## isolated neutral Si–Ar atom pair, lowest-energy state found, with respect to the isolated atoms
scalar-relativistic LDA results
remark: not checked against measurements
interatomic potential energy U(r) at r = 1 Å: 77.57 eV
interatomic potential energy U(r) at r = 1.1 Å: 51.38 eV
interatomic potential energy U(r) at r = 1.2 Å: 33.53 eV
interatomic potential energy U(r) at r = 1.3 Å: 21.75 eV
interatomic potential energy U(r) at r = 1.4 Å: 14.09 eV
interatomic potential energy U(r) at r = 1.5 Å: 9.125 eV

## a-Al₂O₃ with 7.2 surface OH sites per nm², band of the Al-O stretch of OH bonded to Al (the highest in wavenumber of 3 such; one mode per cell), cell area 1.1 nm²
rev-vdW-DF2 results
remark: such values missed their lab check in r2SCAN+rVV10; one small patch, and a learned potential made the glass
harmonic frequency: 796 cm^-1

## surface reaction AlH₃Cl* + NiCl* ⟶ AlH₂Cl* + NiHCl* on the Al/Ni-terminated NiAl(110) slab
harmonic transition-state theory on optB88-vdW//rev-vdW-DF2 results
remark: the same calculation in rev-vdW-DF2 missed its lab check on barriers
log10 k_fwd (s⁻¹ per site, unit coverages) at 200 °C: 9.6
log10 k_fwd (s⁻¹ per site, unit coverages) at 300 °C: 10.2
log10 k_fwd (s⁻¹ per site, unit coverages) at 400 °C: 10.7
log10(k_rev/s⁻¹) at 300 °C, per site at unit coverages: 8.7

## amorphous-phase Ga₂O₃, Ga atom (bonded to 5 O; 3.45 Å from the defect) at an O vacancy holding two H (charge +2; as one H on metal and a hydroxyl; the missing O was bonded to 3 Ga; nearest metals Ga at 1.8 Å, Ga at 1.9 Å, Ga at 2.4 Å, Ga at 3.1 Å and Ga at 3.5 Å)
r2SCAN meta-GGA results
remark: such values missed their lab check; a learned potential made the glass; the sign means little, as η is near 1
nuclear quadrupole coupling constant C_Q of ⁷¹Ga: -16.0 MHz
EFG tensor asymmetry: 0.93